DFT results

O-site N next to Si-site Mg in α-quartz SiO2 (charge +1, spin 1, about C1 symmetry, nucleus: O with 2 Si at 1.60 to 1.64 Å, 2.82 Å from the atom with the most spin) was studied in hybrid DFT (HSE06), where its PAW-sphere p spin population of the atom equals 0.006 electrons.
Interstitial H next to interstitial H in sapphire (Al2O3) (charge +1, spin 1/2, about C1 symmetry, nucleus: O with 4 Al at 1.88 to 2.01 Å and 1 H at 1.93 Å, 1.93 Å from the atom with the most spin) was studied in hybrid DFT (HSE06) (remark: this charge is never the stable one), where its PAW-sphere p spin population of the atom equals 0.052 electrons.
Hf-site Si next to O-site C in monoclinic HfO2 (charge +3, spin 1/2, on the O site with 3 Hf at a mean 2.08 Å, about C1 symmetry, nucleus: O with 1 C at 1.38 Å and 2 Hf at 2.12 to 2.19 Å, 1.38 Å from the atom with the most spin) was studied in hybrid DFT (HSE06), where its PAW-sphere p spin population of the atom equals 0.050 electrons.